DFT results

| crystal | space group | case | theory | average lattice thermal conductivity at 300 K from the Boltzmann transport equation with a machine-learned potential [W/mK] | largest eigenvalue of the κl tensor at 300 K (MLIP + BTE) [W/mK] | lowest directional lattice thermal conductivity at 300 K from the Boltzmann transport equation with a machine-learning interatomic potential [W/mK] | average lattice thermal conductivity without isotope scattering at 300 K from the Boltzmann transport equation with a machine-learned interatomic potential [W/mK] | mean frequency-normalised phonon linewidth at 300 K from MLIP-based Boltzmann transport [%] | coherence (tunnelling) conductivity normalised to total κL at 300 K (BTE, MLIP force constants) [%] |
|---|---|---|---|---|---|---|---|---|---|
| HgBe4TeSe3 | P3m1 | temperature: 300 | Boltzmann equation in PET-MAD, on a structure that the potential relaxed and DFT didn't | 13.72 | 18.96 | 3.24 | 16.79 | 0.56 | 0.41 |